{"compound": "bixbyite In2O3", "space_group": "Ia-3", "system": "Sn(In)-N(O) complex, charge +1, C1 symmetry", "method": "HSE06 at r2SCAN's lattice", "N-Sn bond distance at the defect site [angstrom]": 2.118}